CrHgTeO6 (C2/c) by r²SCAN => formation energy -1.3 eV per atom
Sr3Au4In7 (C2/m) by r²SCAN => elastic constant (C44) 33.2 GPa, elastic constant (C55) 18.4 GPa, elastic constant (C66) 22.9 GPa, elastic constant (C15) 4.4 GPa, elastic constant (C25) -9.8 GPa, elastic constant (C35) 1.7 GPa
Bi2Ni4Zr3Sb2 (I-42m) by r²SCAN => energy above hull 20 meV/atom, cohesive energy 4.70 eV/atom, density 8.53 g/cm³, formation energy with spin-orbit coupling -0.552 eV/atom
Ni3CoLa2Ge4 (P-4m2) by r²SCAN => states at the Fermi level per eV per atom of its element (La 5d) 0.66, states at the Fermi level per eV per atom of its element (La 4f) 0.081, states at the Fermi level per eV per atom of its element (Co 3d) 0.77, states at the Fermi level per eV per atom of its element (Ni 3d) 0.51, states at the Fermi level per eV per atom of its element (Ge 4s) 0.037, states at the Fermi level per eV per atom of its element (Ge 4p) 0.34